Computed values

α-aluminium oxide [R3̄c, #167], Pt_Al center, charge +2, spin 1/2, about C1 symmetry, nucleus: Pt with 6 O at 1.90 to 1.98 Å, part of the defect and with the most spin; PBEsol on HSE06 geometries (remark: transition-metal guests' couplings missed their lab check; the orbital term is left out, and may be large); anisotropic ¹⁹⁵Pt hyperfine coupling constant b (A∥ = a + 2b) -143 MHz